Calculated properties

Q: What does HSE give for the (112̄0) surface plane of potassium dichloroiodate(I) (space group P6₃/mmc) (7.5 Å thick)?
A: The calculated Eg (direct) is 3.286 eV.

Task: estimate the HSE result for Sb substituting for Ge (Sb_Ge) in GeRhZr₄ (space group I422) (1 of 4 replaced).
Answer: substitutional energy 0.30 eV

Task: estimate the rSCAN result for beta-Ti3Au (space group Pm-3n).
Answer: density of states within about 0.4 eV of the Fermi energy 1.006 states/eV per atom

Task: estimate the SevenNet-0 (machine-learned potential) result for HfTi3Ta4Cr4 (space group P2/m).
Answer: atomic volume 15.9 Å³/atom

Q: What does TPSS give for BrI₃K₂Pt (space group Amm2) (remark: doubtful: it includes the strain energy of another functional's geometry)?
A: The enthalpy of mixing ΔH_mix from the P4/mmm end members K₂PtBr₄ and K₂PtI₄ is 1.676 meV/atom.

Q: What does r²SCAN give for the BrCsO₃(112̄0) surface (space group R3m) (12.9 Å thick)?
A: The electron affinity (EA) is 2.15 eV.

Q: What does r²SCAN+D3(BJ) give for a neutral Mg vacancy (site 3 of 3) in Mg7Sb (space group P-6m2) (48-atom cell) (remark: doubtful)?
A: The density of states within about 0.4 eV of the Fermi energy is 0.394 states/eV per atom.

Q: What does r²SCAN give for Lu substituting for U (Lu_U) in C₂FeU (space group P4/nmm) (1 of 8 replaced)?
A: The density of states within about 0.4 eV of the Fermi energy is 0.916 states/eV per atom.

Q: What does PET-OMat-S (machine-learned potential) give for the wurtzite-derived orthorhombic zinc tin nitride(0 1 0) surface (space group Pna2₁) (10.1 Å thick)?
A: The surface energy is 1.36 J m⁻².

Task: estimate the GGA-PBEsol result for P substituting for O (P_O) (4-fold site) in monoclinic fergusonite lutetium orthoniobate (x_P = 12.5%).
Answer: total spin moment per cell 1 μ_B and maximum atom-resolved spin moment 0.402 μ_B

Q: What does GGA-PBEsol give for GaSr₃Zn₃ (space group P1̄)?
A: The density of states within about 0.4 eV of the Fermi energy is 0.688 states/eV per atom, the Hill-averaged shear modulus GH is 17.33 GPa, the VRH Young's modulus is 44.35 GPa, the ν (Hill average) is 0.280, the longitudinal wave velocity of the polycrystalline aggregate is 3.476 km/s and the polycrystalline transverse sound velocity is 1.923 km/s.

Q: What does r²SCAN give for AgCa₂Cu₃Sn₄ (space group C222)?
A: The density of states within about 0.4 eV of the Fermi energy is 0.366 states/eV per atom.

Task: estimate the MACE-MPA-0 (machine-learned potential) result for In₂O₇Ti₂ (space group C2/m).
Answer: ΔEf -2.53 eV per atom

Q: What does SG4 give for NiPd₂Si₄ (space group C2/m)?
A: The calculated energy band gap is 0.00 eV.

Q: What does HSE06+D3(BJ) give for an atomically thin sheet of AuBrGaI₃ (space group P1) (2-layer stack)?
A: The calculated energy band gap is 2.84 eV.

Q: What does r²SCAN give for the CrN₅Ti₄(0 0 1) surface (space group I4/mmm) (10.4 Å thick) (remark: not the ground state)?
A: The density of states within about 0.2 eV of the Fermi energy is 0.481 states/eV per atom, the spin polarisation in the vicinity of the Fermi level is 11.08 % and the maximum atom-resolved spin moment is 2.484 μ_B.